First-principles data

compound  space group  functional  min. optical phonon freq. at Γ (imag. as negative) [1/cm]
CuS3Si  C2/m, no. 12  rVV10  50.47